With revTPSS, we obtain for TiV4Si3 in I4/mcm an E_f of -0.7 eV atom⁻¹.
With PBE+D3(BJ), we obtain for InGaBSb3 in Cm a calculated energy gap of 0.0 eV.
Calculations on manganese aluminum in Pm-3m with vdW-DF-cx (remark: without LO-TO splitting) yield a highest Γ-point phonon frequency of 344 cm^-1.
Calculations on SnGe2SiO8 in Cmm2 ((001) biaxial strain, ε = -1%) with MACE-MPA-0+D3(BJ) (machine-learned potential) yield a volume per atom of 10 Å³/atom.